Simulation summary

Formula; System; Method; Remark; Core-level Hf 4f7/2 binding-energy shift (relative to Hf bonded to 4 N in gaseous Hf(NMe2)4) [eV]
hydroxylated monoclinic HfO2(-111), with 2.3 terminal OH and 2.3 bridging OH per nm²; "Hf atom (in C6H18HfN3O3; bonded to 3 N and O, and to 2 O of the surface) of the adsorbed product of the step O-Hf(NMe2)3* + O3 → O-Hf(NMe2)2(NMeCH2-OOOH)* (earlier: Hf(NMe2)4 binds at O-H and loses NMe2 as HNMe2), coverage 0.76 per nm²"; PBEsol ΔSCF on r²SCAN+rVV10 geometries; "not checked against measurements; the product may have lower forms; less sure for a transition metal in a compound"; 0.38